Simulation summary

Crystal; Case; Theory; Remark; Quadrupole coupling eQVzz/h of ⁸⁷Sr [MHz]; Net spin on the atom (in its Voronoi cell) [electrons]
tetragonal SrTiO3; Au-on-Ti substitution, charge -2, spin 1/2, about C1 symmetry, nucleus: Sr with 11 O at 2.55 to 2.91 Å, 3.4 Å from the atom with the most spin; DD-PBE0 on HSE06 geometries; "this charge is never the stable one; some of the distortion may be the host's own"; -14.9; -0.001